VNbO4 [P2/c], (001) surface, 7.5 Å film by r2SCAN meta-GGA -> calculated electronic band gap 0.43 eV